[r2SCAN ΔSCF] amorphous oxide of In and Zn in the atomic ratio 1:5, Zn atom (with a share of the trapped electrons; neighbours O at 1.94, 1.98 and 1.99 Å; nearest metal In at 2.72 Å; 2.77 Å from the defect) at interstitial H (charge -1; as a hydroxyl; nearest metals Zn at 2.4 Å, Zn at 2.4 Å, Zn at 2.6 Å, Zn at 2.8 Å and In at 2.9 Å) (remark: not checked against measurements; a learned potential made the glass; it may ionize in a larger cell; metals trap two of the electrons, and in HSE06 such forms are almost never as stable as charge +1; without the cell's charged background, about 0.2 eV higher per unit of positive charge): ΔBE(Zn 2p) relative to the Zn mean in the defect-free film = -0.28 eV
[LAK ΔSCF on r2SCAN geometries] amorphous oxide of Ga and Zn in the atomic ratio 1:1, Zn atom (with a share of the trapped electrons; neighbours O at 2.05, 2.14 and 2.26 Å; nearest metal Zn at 2.42 Å; 4.21 Å from the defect) at an O vacancy holding one H (charge -1; as H on metal; the missing O was bonded to 1 Ga and 2 Zn; nearest metals Ga at 1.7 Å, Zn at 2.0 Å, Zn at 2.3 Å, Zn at 2.8 Å and Ga at 3.6 Å) (remark: not checked against measurements; a learned potential made the glass; it may ionize in a larger cell; metals trap two of the electrons; without the cell's charged background, about 0.2 eV higher per unit of positive charge): ΔBE(Zn 2p) relative to the Zn mean in the defect-free film = -0.20 eV
[r2SCAN ΔSCF] amorphous oxide of Ga and Zn in the atomic ratio 5:1, metal atom (of those within 4 Å) whose 1s level changes most at an O vacancy (charge +2) (remark: not checked against measurements; a learned potential made the glass; without the cell's charged background, about 0.2 eV higher per unit of positive charge; most sites include a lasting rearrangement of the glass): Zn 2p binding energy minus its mean value in the defect-free film (averaged over 7 Zn sites) = 0.42 eV, min. ΔBE(Zn 2p) (7 Zn sites, vs. mean Zn BE of the defect-free film) = -0.25 eV, Zn 2p chemical shift with respect to the average Zn 2p binding energy in the defect-free film, highest of 7 sites where that atom is zinc = 0.86 eV
[LAK ΔSCF on r2SCAN geometries] amorphous oxide of Ga and Zn in the atomic ratio 1:5, Zn atom (neighbours O at 1.93, 1.94, 2.09 and 2.19 Å; nearest metal Zn at 2.80 Å; 3.3 Å from the defect) at an O vacancy (charge +2; the missing O was bonded to 4 Zn; nearest metals Zn at 2.0 Å, Zn at 2.2 Å, Zn at 2.6 Å, Zn at 2.9 Å and Zn at 3.3 Å) (remark: not checked against measurements; a learned potential made the glass; without the cell's charged background, about 0.2 eV higher per unit of positive charge): ΔBE(Zn 2p) relative to the Zn mean in the defect-free film = 0.63 eV